Simulation summary

GGA-PBE predicts that ordered Al0.5In0.5As [No. 123] has a computed energy gap of 0.00 eV. GGA-PBEsol predicts that Si2GeO6 [No. 21] (pressure: 10 GPa) has an atomic volume of 13.5 A^3/atom. PBE+D3(BJ) predicts that BaCl2 [No. 189] has a bulk modulus K of 37 GPa. Experimentally, BaCl2 (Pnma) has a bulk modulus of 47.2 GPa. DFT-LDA predicts that BN [No. 187] (remark: doubtful) has a mh* (harmonic average over directions) of 0.879 m_0. PET-OMat-S (machine-learned potential) predicts that Sc4InAl2N7 [R3m] has an elastic stiffness coefficient c44 of 106.2 GPa, a Poisson's ratio (Voigt–Reuss–Hill average) of 0.247, a polycrystalline longitudinal elastic wave velocity vl of 8.572 km s⁻¹, a polycrystalline shear wave velocity of 4.967 km s⁻¹ and a θD from the mean sound velocity of 741.2 K. HSE06@PBE gives Cs2AlGaS4 [C2] (+2.4% biaxial strain in the (001) plane, other dimensions held) a computed energy gap of 4.18 eV. HSE06@PBE gives In2AlGaN4 [No. 8] (-0.5% (100) biaxial strain) a computed direct gap Eg,dir of 1.935 eV. HSE gives Ge2SnTiO6 [No. 123] a computed direct gap Eg,dir of 3.166 eV. GGA-PBEsol predicts that SrZrNi4P4 [No. 12] (pressure: 9 GPa) has an atomic volume of 13.0 A^3/atom. RPBE predicts that AgNiCu2 [No. 99] (remark: doubtful) has a density of states within about 0.2 eV of the Fermi energy of 0.519 states/eV per atom. GGA-PBEsol predicts that CdZnS2 [P3m1] (+3% biaxial strain in the (10-10) plane, other dimensions held) has a mean distance to the closest neighbouring atom of 2.428 angstrom, a minimum first-shell distance around Cd of 2.526 angstrom and a longest Cd–neighbour distance in the first coordination sphere of 2.578 angstrom. GGA-PBE predicts that Ti3CN2 [No. 15] has a density of states within about 0.4 eV of the Fermi energy of 0.345 states/eV per atom.